DFT results

Bi2O2Te (I4/mmm) was studied in r²SCAN+rVV10, where its bulk modulus equals 84 GPa.
Within r2SCAN, W2ZrN4 (P-3m1) is found to have a bulk modulus of 102 GPa.